DFT results

We ran r²SCAN+rVV10 on single Nb atom on suspended single-layer 1T-HfSe2 with one V_Se in the top face (remark: this method missed its lab check; may not be converged) and found that its saddle-point energy for permeation through the sheet, relative to an adatom on the pristine sheet is 1.71 eV.